{"formula": "amorphous InGaZnO₄ (a-InGaZnO₄)", "case": "O atom (neighbours Ga at 1.87 Å (which has 3 O), Ga at 1.91 Å (4 O), In at 2.21 Å (5 O); 1.79 Å from the defect) at an O vacancy holding one H (charge 0; as H on metal; the missing O was bonded to 3 In and 1 Ga; nearest metals Ga at 1.7 Å, In at 2.0 Å, In at 2.3 Å, In at 2.5 Å and Ga at 3.4 Å)", "xc": "LAK on r²SCAN geometries", "remark": "not checked against measurements; a learned potential made the glass; this form is never the stable one in HSE06", "isotropic hyperfine interaction constant of the ¹⁷O nucleus [MHz]": -74.0, "¹⁷O hyperfine coupling Axx (smallest-magnitude principal value) [MHz]": -64.7, "¹⁷O hyperfine principal value (intermediate in magnitude) [MHz]": -65.3, "¹⁷O HFC tensor principal value of greatest magnitude [MHz]": -92.1}